Calculated properties

Q: What does r²SCAN give for Os₂BaSi₂(210) surface (space group Pnma, no. 62)?
A: The surface energy is 1.1 J/m².